Bi2Pt3Sb(100) surface (space group Cmcm) by DFT-r2SCAN => adsorption energy of the undissociated H2S molecule with the r²SCAN meta-GGA -0.33 eV
NiCo3(0001) surface (space group P63/mmc) by DFT-r2SCAN => adsorption energy of the undissociated H2S molecule with the r²SCAN meta-GGA -0.53 eV